Calculated properties

We ran r²SCAN on LaMgNiN₃ [Pmmn] and found that its density ρ is 5.36 g/cc, its formation energy ΔEcp relative to the most competing phases is 292 meV/atom, its cohesive energy Ec is 4.60 eV/atom and its total density of states (TDOS) at EF is 0.40 per eV per atom.